compound; symmetry; case; method; remark; result
tetragonal Ba2SrAlO; P4/mmm; -; TPSS; -; density of states within about 0.4 eV of the Fermi level 0.686 states/eV per atom
cubic PtCu3Al4; Im-3m; -; r²SCAN; -; density of states within about 0.4 eV of the Fermi level 0.203 states/eV per atom
orthorhombic Pt13Ni3; Amm2; Au atom occupying a Ni lattice site (next to 2 Ni and 10 Pt), substituted fraction x = 1/6; GGA-PBEsol; -; "density of states within about 0.4 eV of the Fermi level 1.468 states/eV per atom; spin polarisation near the Fermi level -19.93 %; net spin moment of the cell 9.255 μB; largest spin moment on one atom 0.858 μB"
tetragonal BaPt2As2; I4/mmm; -; r2SCAN+SOC; -; density of states within about 0.4 eV of the Fermi level 0.406 states/eV per atom
rhombohedral W7Ni6; R-3m; -; HSE; -; density of states within about 0.4 eV of the Fermi level 0.672 states/eV per atom
triclinic CoCr2SSe3; P1; -; r²SCAN; -; "density of states within about 0.4 eV of the Fermi level 0.338 states/eV per atom; largest spin moment on one atom 2.816 μB"
A15 Ti3Ir; -; Zn atom occupying a Ti lattice site, 16.7% Zn-doped; HSE12; -; density of states within about 0.4 eV of the Fermi level 0.631 states/eV per atom
cubic Hf4O; Pm-3m; Ti atom occupying a Hf lattice site (14-fold site), substituted fraction x = 1/32; HISS; -; density of states within about 0.4 eV of the Fermi level 0.446 states/eV per atom
orthorhombic RbPdCuF5; Imma; neutral Pd vacancy defect, 32 atoms per supercell; DFT-LDA; -; "density of states within about 0.4 eV of the Fermi level 0.585 states/eV per atom; net spin moment of the cell 0.032 μB; largest spin moment on one atom 0.007 μB"
trigonal NbVInC; P-3m1; Ta atom occupying a Nb lattice site, substituted fraction x = 1/8; HSE; -; density of states within about 0.4 eV of the Fermi level 0.404 states/eV per atom
trigonal AgZnIn; P3m1; Cd atom occupying an In lattice site, substituted fraction x = 1/9; GGA-PBEsol; doubtful; density of states within about 0.4 eV of the Fermi level 0.302 states/eV per atom
tetragonal TiRh2Sn; I4/mmm; W atom occupying a Ti lattice site, substituted fraction x = 1/8; GGA-PBEsol; -; density of states within about 0.4 eV of the Fermi level 0.618 states/eV per atom